Relaxed structures from a DFT study of an ordered monolayer of the phosphonic acid C4H11O3P (R-PO(OH)2 → RPO3H* + H*, R = butyl, H* on a surface anion) on bare tetragonal SrTiO3(001), SrO-ended

They can include metastable forms, forms that only their symmetry keeps from distorting, and reference structures, such as a clean host or a free molecule. Many lattices were held, and may come from another functional. Learned potentials proposed many of the starting structures, and made any amorphous part.

A slab (8 C, 22 H, 48 O, 2 P, 18 Sr and 12 Ti atoms), relaxed in rev-vdW-DF2 with the first 30 atoms held:
110
Lattice="-5.5023 11.0046 0 -5.5023 -5.5023 0 0 0 36" pbc="T T F"
O -5.509 0.001 1
O -0.007 0.001 1
O -8.251 2.752 1
O -2.748 2.752 1
O -5.509 5.503 1
O -8.251 8.255 1
Sr -5.506 -2.748 1.193
Sr -8.254 0.002 1.193
Sr -2.751 0.002 1.193
Sr -5.506 2.754 1.193
Sr -8.254 5.505 1.193
Sr -5.506 8.256 1.193
O -4.192 -4.062 2.95
Ti -2.753 -2.749 2.918
Ti -5.504 0.002 2.918
Ti -0.002 0.002 2.918
O -4.192 1.441 2.95
Ti -8.255 2.753 2.918
Ti -2.753 2.753 2.918
Ti -5.504 5.505 2.918
O -4.192 6.943 2.95
O -6.817 -1.438 2.957
O -4.065 -1.311 2.951
O -6.943 1.313 2.957
O -1.441 1.313 2.957
O -6.817 4.064 2.957
O -9.568 4.192 2.951
O -4.065 4.192 2.951
O -6.943 6.816 2.957
O -6.817 9.567 2.957
Sr -5.442 -2.69 4.925
O -5.528 0.015 4.906
O -2.883 2.873 4.946
O -10.835 5.456 4.92
O -8.309 8.164 4.898
Sr -8.192 -0.005 4.998
Sr -2.817 -0.037 4.981
Sr -5.495 2.704 5.002
O -8.28 2.816 5.008
O -5.462 5.433 5.026
Sr -8.242 5.575 5.003
Sr -5.543 8.244 4.982
O -1.32 1.448 6.564
O -6.867 9.606 6.653
O -4.205 -1.459 6.797
Ti -0.034 0.045 6.81
O -6.956 -1.33 6.912
O -6.87 1.415 6.937
O -4.121 1.372 6.869
Ti -2.703 2.71 6.855
Ti -8.266 2.785 6.894
Ti -5.49 5.5 6.932
O -6.867 6.882 6.928
Ti -2.707 -2.664 7.01
Ti -5.449 -0.011 6.999
O -4.102 6.856 6.966
O -9.646 4.1 7.15
O -6.907 4.161 7.067
O -9.639 6.811 7.118
O -4.171 4.089 7.239
O -0.613 -0.072 8.702
Sr -5.386 -2.662 8.826
Sr -8.213 0.043 8.802
O -2.682 -2.563 8.857
O -5.468 -0.089 8.863
O -2.379 2.376 8.857
Sr -5.526 2.551 8.876
Sr -8.228 5.64 8.907
Sr -5.589 8.4 8.927
O -8.082 2.528 9.089
O -5.622 5.835 9.097
H -5.556 -5.123 9.389
H -2.636 2.971 9.626
Sr -2.838 0.049 9.833
H -8.462 3.007 9.864
H -5.498 5.219 9.88
O -4.65 -4.375 10.561
O -9.658 4.188 10.611
O -3.002 4.107 10.742
O -5.51 3.943 11.04
O -4.111 1.845 11.06
P -10.439 5.311 11.379
O -0.934 -0.482 11.476
P -4.151 3.34 11.47
H -7.964 7.208 11.574
H -5.632 6.29 12.09
H -7.707 4.819 12.446
H -5.75 8.058 12.38
H -7.15 -0.669 12.524
C -7.635 6.984 12.606
H -5.244 -2.296 12.654
C -6.112 7.07 12.705
H -2.049 2.289 12.973
C -9.702 5.473 13.027
C -8.17 5.618 13.054
H -8.094 7.778 13.224
C -3.854 3.475 13.253
H -4.798 -0.734 13.395
H -4.692 -4.679 13.527
C -5.465 -1.607 13.489
C -6.935 -1.19 13.47
C -2.393 3.124 13.613
H -4.106 4.5 13.576
H -10.01 4.563 13.572
H -4.568 2.791 13.741
H -5.774 6.917 13.744
H -7.826 5.44 14.09
H -7.134 -0.466 14.282
H -5.2 -2.133 14.422
H -2.351 2.742 14.649
